First-principles data

WC run on Ba2 H2 Se1 (space group No. 139), -0.5% biaxial strain in the (100) plane finished: volume = 23.2 A^3/atom